{"compound": "Tl2ScLaSe4", "space_group": "P2/m", "system": "neutral vacant Sc site (VSc), 32-atom supercell, referenced to the pure elements", "method": "LDA", "remark": "doubtful: it includes the strain energy of another functional's geometry", "formation enthalpy [eV]": 6.32}
{"compound": "W3Zr3N4", "space_group": "C2", "system": "neutral vacant N site (VN) (site 1 of 2), 30-atom supercell, referenced to the pure elements", "method": "HSE06", "remark": "doubtful: it includes the strain energy of another functional's geometry", "formation enthalpy [eV]": 2.20}